Simulation summary

A surface O atom (bonded to 3 Y, and to Si of the adsorbate; 0.2 Å above the adsorbate-free surface's top heavy atom) beside reacted SiMe3Cl (split into C3H9Si (on O and Y) and Cl (on Y)) on clean bixbyite Y₂O₃(111) surface (coverage 0.52 per nm²) was studied in r2SCAN+rVV10 (remark: other products may be lower), where its length of the shortest oxygen–yttrium bond equals 2.40 angstrom, its longest O-Y bond distance equals 2.42 angstrom and its oxygen–silicon bond distance to the adsorbate equals 1.65 angstrom.